First-principles data

formula, space group, case, functional, result
trigonal SrCa2Sc6O12, No. 147, -, DFT-HSE06, calculated Eg^dir 4.61 eV
monoclinic Bi3SbS6, No. 11, -, r²SCAN+rVV10, atomic volume 25.9 Å³/atom
S8O, Pca21, (211) surface, r²SCAN+rVV10, γ_surf 0.17 J m⁻²
tetragonal Ag2BeSiS4, No. 82, Fe interstitial, "the study of a defect (r²SCAN, against HSE06's band edges)", ΔHf of the defect at EF = E_VBM + Eg/2 in its most favorable growth limit 2.99 eV; energy to form the interstitial from its elemental reservoir at a mid-gap Fermi level 2.34 eV
orthorhombic MgZn2S3, No. 36, Al interstitial, the study of a defect in DD-RSH-CAM (with r²SCAN's lattice and size correction), "donor ionisation energy EC − ED calculated with DD-RSH-CAM 0.88 eV; defect acceptor ionization energy EA − EV from DD-RSH-CAM 3.86 eV; distance of the deepest charge transition level from the closer band edge, calculated with DD-RSH-CAM 2.07 eV"
cubic Cd6SnO8, No. 225, -, the RPA on formation and cohesion (on r²SCAN's orbitals), cohesive energy in the random-phase approximation 3.34 eV atom⁻¹
orthorhombic ZrTi2Co, No. 63, -, DFT-r2SCAN, incompressibility 126 GPa
trigonal SrMg5P4, No. 164, -, DFT-r2SCAN, formation energy from the elements -0.96 eV atom⁻¹